Simulation summary

The (3 1 1) surface plane of ZnY<sub>2</sub>O<sub>4</sub> [C2/m] (terminated by ZnO (out of ZnY2O4), with Y2O3 (out of ZnY2O4) and ZnY2O4 beneath) was studied in DFT (r2SCAN), where its surface energy equals 1.08 J/m2.

The (1 1 4) surface plane of D023 zirconium trialuminide [I4/mmm] (ZrAl<sub>3</sub>-terminated, with ZrAl<sub>3</sub> beneath) was studied in DFT (r2SCAN), where its surface energy equals 1.50 J/m2.

The (1 1 0) surface plane of IrRhHfMg [F-43m] (IrRhHfMg-terminated, with IrRhHfMg beneath) was studied in DFT (r2SCAN), where its surface energy equals 2.12 J/m2.

The (10-11) surface plane of Ni<sub>3</sub>Yb [R-3m] (terminated by a half-occupied layer of Yb, with Ni beneath) was studied in DFT (r2SCAN), where its surface energy equals 1.76 J/m2.

The (2 0 -1) surface plane of Gd<sub>3</sub>ONSe<sub>2</sub> [C2/m] (O-terminated, with Gd beneath) was studied in DFT (r2SCAN), where its surface energy equals 0.56 J/m2.

Within DFT (r2SCAN), the (0 1 0) surface plane of Sn<sub>3</sub>Ca<sub>3</sub>Sr<sub>4</sub>N<sub>2</sub> [Cmmm] (Sn-terminated, with Sr beneath) is found to have a surface energy of 0.74 J/m2.

The (0 1 0) surface plane of Sc<sub>6</sub>PS<sub>5</sub> [C2/m] (Sc<sub>2</sub>S<sub>2</sub>-terminated, with Sc<sub>2</sub>PS beneath) was studied in DFT (r2SCAN), where its surface energy equals 1.08 J/m2.

Within DFT (r2SCAN), the (1 1 0) surface plane of cation-ordered orthorhombic zinc titanium nitride (TiN-terminated, with N beneath) is found to have a surface energy of 2.11 J/m2.